crystal	space group	system	functional	remark	result
IrTa	-	(101) thin film, approx. thickness: 11 Å, orientation: {210} (parent cubic basis), substitution: Co for outermost Ir	HSE06	-	density of electronic states g(E) within roughly 0.2 eV on either side of the Fermi level 0.540 states/eV per atom
Y4PtIn3	-	(110) film, about 10 Å thick (on the ordered crystal's own axes)	HSE06	-	calculated band gap 0.00 eV
Bi2Ge2S5	No. 164	-	LDA	-	volume per atom 21.9 Å³/atom
B20 AlPt	-	Ru_Al, sublattice concentration 1/16	HSE06	doubtful: it includes the strain energy of another functional's geometry	substitution energy E_sub 4.00 eV
V4Rh4Co	I4/mmm	Pd substituting for Rh, 1 in 12	PET-OMat-S (machine-learned potential)	-	substitution energy E_sub 0.39 eV
N2Nb2TaVZr2	No. 107	-	r2SCAN	-	volume per atom 14.8 Å³/atom
Cs2I4Te	No. 139	V_Te⁰, 28-atom supercell, referenced to the pure elements	LDA	doubtful: it includes the strain energy of another functional's geometry	E_f 1.89 eV
U2O2Te	I4/mmm	(101) surface, 7.4 Å film	vdW-DF2	doubtful: it includes the strain energy of another functional's geometry	surface energy γ 0.71 J/m2
Sn3Y	-	(111) thin film, roughly 11 Å in thickness, outermost Sn sites occupied by Pd	r2SCAN	-	vacuum work function 3.04 eV
TeSe2	R-3m	sheet, 1 layer	r2SCAN+D3(BJ)	-	energy of cleavage 0.34 J/m2
Ga2PdSc3	No. 123	(101) surface, 6.3 Å thick film	HISS	-	vacuum work function 3.99 eV
Al7CdIn6Mg2Sr4	No. 38	middle impurity pair	PBEsol	-	density of electronic states g(E) within roughly 0.4 eV on either side of the Fermi level 0.285 states/eV per atom
CdPb4S5	No. 79	(110) surface, 19.4 Å thick film	PET-OMat-S (machine-learned potential)	-	surface energy γ 0.19 J/m2
Zr5Ti3Au2Ag2	Imm2	-	PET-OMat-S (machine-learned potential)	-	enthalpy of formation -0.23 eV per atom
CoFe2Mn	No. 25	(110) surface, 5.7 Å thick film	HSE06	-	calculated band gap 0.00 eV
GaNaTe2	No. 122	-	r2SCAN	-	unit-cell edge length a 7.150 angstrom; cell parameter along the c axis 10.58 angstrom